First-principles data

[r2SCAN ΔSCF on r2SCAN+rVV10 geometries] Ru(0001)-p(2×2)-O (θ = 1/4, hcp sites), surface Ru atom (bonded to 9 Ru, and to O of the adsorbate; 1.2 Å below the adsorbate-free surface's top heavy atom) beside intact adsorbed SiMe3(OH), coverage 0.99 per nm² (remark: its lab check passed, but had no case like this): Ru 3d5/2 binding energy (referenced to the Fermi level, calibrated to one measured line) = 279.70 eV, ruthenium 3d5/2 core-electron binding energy shift (ΔCEBE) from the same level in the substrate = -0.30 eV, Ru 3d5/2 CLS in the initial-state approximation, relative to the substrate peak = -0.25 eV, relaxation contribution to the Ru 3d5/2 chemical shift with respect to the substrate peak = -0.05 eV